initially clean amorphous HfO2 in which O is replaced by 2 Br, 0.8 per square nanometre, recoil ejection of HfBr from the surface, 20.77 eV outward normal kick, whole HfBr moiety with shared ligands, anchored by 5 Hf-O and 1 Br-Hf bonds, Hf 1.65 Å below the highest atom, 1.19 nm² cell, 0 K, 1 trajectory | r²SCAN molecular dynamics (remark: a learned potential made the glass) | potential energy change ΔV at 119.21 fs along the trajectory: 10.97 eV | potential energy change ΔV at 145.34 fs along the trajectory: 12.79 eV | potential energy change ΔV at 172.34 fs along the trajectory: 13.05 eV | potential energy change ΔV at 205.34 fs along the trajectory: 13.94 eV | potential energy change ΔV at 249.28 fs along the trajectory: 14.65 eV | potential energy change ΔV at 291.28 fs along the trajectory: 14.91 eV
F/Si(100)-(2×1) (two F per dimer, one on each atom), recoil ejection of Si from the surface, 0 K, 1.18 nm² cell, one trajectory: Si kicked outward along the normal with 13.61 eV, 4 Si-Si bonds to the surface, 2.71 Å below the topmost atom | r²SCAN molecular dynamics | potential energy change ΔV at 5.68 fs along the trajectory: 1.57 eV | potential energy change ΔV at 11.96 fs along the trajectory: 4.13 eV | potential energy change ΔV at 17.87 fs along the trajectory: 5.30 eV | potential energy change ΔV at 25.79 fs along the trajectory: 6.60 eV | potential energy change ΔV at 34.72 fs along the trajectory: 7.63 eV | potential energy change ΔV at 44.52 fs along the trajectory: 8.20 eV